First-principles data

HSE06 hybrid DFT run on intermetallic WZnAl2 [I-4m2] finished: mean density of states in a window of roughly ±0.4 eV centred on EF = 0.121 states/eV per atom
OFR2 run on intermetallic CoNi2RuCu3 [Imm2] finished: mean density of states in a window of roughly ±0.4 eV centred on EF = 1.071 states/eV per atom, spin polarization near EF = -39.75 %, highest spin moment of any atom = 1.757 μ_B